Calculations on a free-standing wire, 1.84 nm across and running along [100], of ruthenium aluminide (RuAl) in Pm-3m, no. 221 (wire stoichiometry Al30Ru30, 60 atoms in the 1D unit cell) with DFT-r2SCAN (remark: magnetic here, unlike the bulk, perhaps spuriously; functionals differ widely on its moments) yield a largest atomic magnetic moment of 1.16 μB, a lowest atomic magnetic moment (negative if opposed to the largest) of -1.16 μB and a net sum of the atomic magnetic moments (per 60-atom cell) of 0.01 μB.
Calculations on an O atom (bonded to 2 In and 2 Zn; 2.43 Å from the defect) at interstitial H (charge -1; as H on metal; nearest metals Zn at 1.8 Å, In at 1.9 Å, In at 2.8 Å, Zn at 3.1 Å and Ga at 3.3 Å) in amorphous In-Ga-Zn-O (In:Ga:Zn = 3:1:2) with DFT-r2SCAN (remark: such values missed their lab check; a learned potential made the glass; usually not the lowest form at this charge) yield a quadrupole coupling C_Q of ¹⁷O of -2.82 MHz and a field-gradient asymmetry η of 0.32.
With rev-vdW-DF2, we obtain for the reaction CH* + O* → OH* + C* on Rh(111) (remark: not checked against measurements) a reaction energy (each species adsorbed separately) of 0.57 eV.
With RPBE//r²SCAN+rVV10, we obtain for a neutral N atom on Si's site in (0001)-oriented 4H-SiC with its surface capped by H atoms (0.98 nm² surface cell) (remark: r2SCAN+rVV10 missed its lab check; the dopant has lost some of that site's bonds) a segregation energy from the fifth atomic layer to the top atomic layer, with that site's H gone to the gas as ½ H2 (negative if favourable) of -2.23 eV.
Calculations on an O atom (bonded to 2 In and 1 Ga; 3.97 Å from the defect) at interstitial H (charge -1; as a hydroxyl; nearest metals Zn at 2.5 Å, Ga at 2.6 Å, In at 2.8 Å, In at 2.9 Å and In at 3.0 Å) in amorphous In-Ga-Zn-O (In:Ga:Zn = 2:3:1) with DFT-r2SCAN (remark: such values missed their lab check; a learned potential made the glass; metals trap two of the electrons, and in HSE06 such forms are almost never as stable as charge +1; includes a lasting rearrangement of the glass; the sign means little, as η is near 1) yield a quadrupole coupling C_Q of ¹⁷O of -3.73 MHz and a field-gradient asymmetry η of 0.91.
With r²SCAN+rVV10, we obtain for a 6-atom Ir cluster on bare wurtzite ZnO(10-10) (remark: this method missed its lab check; reactions weren't searched for, so a lower one may exist) an energy of a form that breaks surface bonds, relative to the lowest intact form of -1.59 eV.
With RPBE on r²SCAN geometries, we obtain for the γ-line for a rigid shift of 1/6[-1-12] on the (111) plane of titanium carbide (TiC) in Fm-3m, no. 225 (remark: not checked against measurements) a fault energy after the whole slip (relaxed only along the normal) of 2671 mJ/m².
Calculations on the gas-phase reaction BMe2(iBu) → BHMe2 + Me2C=CH2 with ωB97M(2)//ωB97M-V (remark: the same calculation in ωB97M-V missed its lab check) yield an activation enthalpy at 298 K (one step) of 119.9 kJ/mol.
With r²SCAN-D4//ωB97X-D3(BJ), we obtain for the gas-phase dissociative electron attachment e⁻ + Mo(NtBu)(OH)2 → Mo(NtBu)(OH) + OH⁻ (remark: not checked against measurements; a ground state's spin is unsure) a thermochemical threshold energy at 0 K of 2.49 eV.
With G0W0@r²SCAN + r²SCAN relaxation energies, we obtain for Pt substituting for Ti in anatase (titanium dioxide) (remark: spin-orbit coupling matters here, and is left out; less sure for a partly filled d or f shell; a charge may not be stable; the host's gap is unsure; not converged with the cell's size; not checked against measurements) a transition level above valence band (+1/0) of 0.99 eV.
With r²SCAN+rVV10, we obtain for the reaction PH3(g) → PH2* + H* (dissociative adsorption; PH2 goes to the Si atom and H to the Ge atom) at the two atoms of one dimer (bare Si and bare Ge) on clean Si0.75Ge0.25(001)-2×1, strained to the lattice of Si (−1.0%) (2.36 nm² cell) (remark: this method missed its lab check on barriers; one random arrangement of the alloy) an activation barrier (from the adsorbed state) of 0.88 eV, a transition-state energy (relative to the separated reactants) of -0.43 eV and a reverse barrier of 1.47 eV.
With B2GP-PLYP-D3(BJ)//ωB97X-D3(BJ), we obtain for the TaF3(NH2) + F⁻ channel of DEA to gaseous TaF4(NH2) (remark: not checked against measurements) a thermochemical threshold energy at 0 K of 2.93 eV.
With HSE06-D3(BJ)//r²SCAN+rVV10, we obtain for the etch step *HfF2 + HF(g) → *HfF2-F + H (on 1 O) (HF splitting its H-F bond; once the site has reacted with 2 HF) on bare monoclinic HfO2(001) (1.06 nm² cell) (remark: not checked against measurements; the surface is metastable, as it has a lower form) an adsorption energy before reaction (negative if bound) of -0.46 eV.
Calculations on Mo-site Os in free-standing 2H-MoS2 single layer with DFT-HSE06 (remark: such sites, shapes and spins missed their lab check) yield a net spin moment (charge 0) of 0.0 μB, a distance from the Os atom to its nearest neighbour, S (charge 0) of 2.31 Å, a Bader charge of the Os atom (charge 0) of 0.62 e, a net spin moment (charge -1) of 1 μB, a distance from the Os atom to its nearest neighbour, S (charge -1) of 2.31 Å and a Bader charge of the Os atom (charge -1) of 0.64 e.
With ωB97M-V//ωB97X-D3(BJ), we obtain for gaseous SnH2(thf) (name: dihydrido(tetrahydrofuran)tin) a Sn 5p share of the extra electron's orbital in the fragmented anion of 99 % and a root-mean-square radius of the extra electron's orbital in the fragmented anion of 2.2 Å.
With binary-encounter-Bethe (BEB) theory on Hartree-Fock orbitals with an ωB97M-V threshold, we obtain for gaseous BMe2(OH) (name: hydroxydimethylborane) (remark: not checked against measurements) an electron-impact ionization rate coefficient (Maxwellian electrons, kT = 2 eV) of 1e-16 m³/s, an electron-impact ionization rate coefficient (Maxwellian electrons, kT = 3 eV) of 1.1e-15 m³/s, an electron-impact ionization rate coefficient (Maxwellian electrons, kT = 5 eV) of 8.9e-15 m³/s and an electron-impact ionization rate coefficient (Maxwellian electrons, kT = 10 eV) of 5.5e-14 m³/s.
With ωB97M-V//ωB97X-D3(BJ), we obtain for the gas-phase dissociation Ti(SiH3)(OMe)3⁺ (rearranged) → Ti(SiH3)(OMe)2⁺ (rearranged) + OCH3 (remark: not checked against measurements; a ground state's spin is unsure) a dissociation energy at 0 K of 4.68 eV.
With DD-PBE0 on HSE06 geometries, we obtain for H at an interstitial site neighboring Ge substituting for Al in corundum (alumina) (charge -1, spin 1/2, about C3 symmetry, nucleus: Al with 6 O at 1.80 to 1.99 Å, 3.83 Å from the atom with the most spin, mean of 3 alike) (remark: the isotropic part lacks core polarization) an isotropic ²⁷Al hyperfine coupling a of 3.54 MHz and an axial ²⁷Al hyperfine coupling b (A∥ = a + 2b) of 0.55 MHz.
With r²SCAN on r²SCAN+rVV10 geometries, we obtain for a surface Ru atom (bonded to H and 9 Ru, and to Si of the adsorbate; 0.1 Å above the adsorbate-free surface's top heavy atom) beside reacted SiHMe3 (split into C3H9Si (on Ru) and H (on Ru)) on clean Ru(0001) surface (surface concentration Γ = 0.99 nm⁻²) (remark: other products may be lower) a Bader charge of Ru (ground state) of -0.21 e and a Bader charge of Ru (with the core hole, counting its charge) of -0.48 e.
With HSE06 on r²SCAN geometries, we obtain for an O atom (bonded to 3 In and 1 Zn; 2.46 Å from the defect) at an O vacancy (charge 0; the missing O was bonded to 3 In; nearest metals In at 1.4 Å, In at 2.1 Å, In at 2.2 Å, In at 3.2 Å and In at 3.6 Å) in amorphous In-Ga-Zn-O (In:Ga:Zn = 10:1:1) (remark: such values missed their lab check; a learned potential made the glass) a quadrupole coupling C_Q of ¹⁷O of 1.73 MHz.
With CCSD(T)//ωB97X-D3(BJ), we obtain for the gas-phase ion-pair formation e⁻ + AlH(NCO) → Al(NCO)⁺ + H⁻ + e⁻ (remark: not checked against measurements) a thermochemical threshold energy at 0 K of 9.96 eV.
With binary-encounter-Bethe (BEB) theory on Hartree-Fock orbitals with an ωB97M-V threshold, we obtain for gaseous GeO2 (name: germanium dioxide) a peak total electron-impact ionization cross section of 5.59 Å².
With HSE06 on r²SCAN geometries, we obtain for an O atom (bonded to 1 In and 2 Ga; 3.00 Å from the defect) at an O vacancy (charge 0; the missing O was bonded to 1 In, 1 Ga and 2 Zn; nearest metals Ga at 1.4 Å, Zn at 1.4 Å, In at 2.5 Å, Zn at 2.7 Å and Zn at 3.4 Å) in amorphous In-Ga-Zn-O (In:Ga:Zn = 1:3:2) (remark: such values missed their lab check; a learned potential made the glass) a quadrupole coupling C_Q of ¹⁷O of 6.10 MHz.
With B3LYP-D4/C-PCM, we obtain for the initial intermediate in aqueous-phase In–P bond breaking by HBr in the InCl2(H2O)–PH2 cluster model of InP (3 further explicit waters, etchant at 1 mol/L, its parts already together, a path on which the metal first binds the new group; at this point: with the bond whole and a new group other than water on the metal) a In-P distance (bond to the leaving group) of 2.517 Å, a In-Br distance (new bond) of 2.591 Å and an angle between the new bond and the bond to the leaving group of 120 degrees.